Computed values

| compound | space group | system | method | remark | result |
|---|---|---|---|---|---|
| Nb3Ru5B2 | P4/mbm | Cl substituting for B, 1 in 8 | HSE06 | - | average DOS within approximately ±0.4 eV of the Fermi level 0.201 states/eV per atom |
| La8As4PSe3 | R-3m, #166 | Y_La (next to 3 As and 3 Se), 1 in every 16 substituted | mBEEF | - | average DOS within approximately ±0.4 eV of the Fermi level 0.373 states/eV per atom |
| Al3ZnMg3 | P6_3/m, #176 | Hg_Al, 1 in every 12 substituted | r2SCAN+SOC | doubtful | average DOS within approximately ±0.4 eV of the Fermi level 0.336 states/eV per atom |
| SnHgCu2SeTe3 | Cm, #8 | As_Se, 1 in every 4 substituted | r²SCAN | - | average DOS within approximately ±0.4 eV of the Fermi level 0.257 states/eV per atom |
| Zn8RuMg3 | P3m1, #156 | - | PBEsol | - | average DOS within approximately ±0.4 eV of the Fermi level 0.249 states/eV per atom |
| TaHfS2Se2 | P3m1, #156 | Te_S (next to 3 Hf), 1 in every 8 substituted | r²SCAN | - | average DOS within approximately ±0.4 eV of the Fermi level 0.342 states/eV per atom |
| Sc8As4S3 | C2/m, #12 | - | HLE17 | - | average DOS within approximately ±0.4 eV of the Fermi level 0.538 states/eV per atom |
| rutile VO2 | P42/mnm | H substituting for O, 1 in 16 | r2SCAN+rVV10 | - | average DOS within approximately ±0.4 eV of the Fermi level 0.404 states/eV per atom; degree of spin polarisation around EF 99.80 %; total magnetization of the cell 9 μB; maximum atom-resolved spin moment 1.130 μB |
| Ni5Ir3 | Cmmm, #65 | neutral v_Ni (site 2 of 3), supercell size: 32 atoms | HSE06 | - | average DOS within approximately ±0.4 eV of the Fermi level 0.813 states/eV per atom |
| Co3N | P6_322, #182 | As_N, 1 in every 6 substituted | r²SCAN | - | average DOS within approximately ±0.4 eV of the Fermi level 0.866 states/eV per atom; degree of spin polarisation around EF -48.47 %; total magnetization of the cell 23.66 μB; maximum atom-resolved spin moment 1.412 μB |
| Nb3V4Sn2 | P-3m1 | neutral Nb-on-V antisite (next to 1 V), 36-atom cell | PBEsol | - | average DOS within approximately ±0.4 eV of the Fermi level 1.027 states/eV per atom; degree of spin polarisation around EF -1.54 %; total magnetization of the cell 1.27 μB; maximum atom-resolved spin moment 0.201 μB |
| Ag3Pt5 | Cm, #8 | neutral v_Pt (site 1 of 3), supercell size: 32 atoms | r²SCAN | - | average DOS within approximately ±0.4 eV of the Fermi level 0.720 states/eV per atom |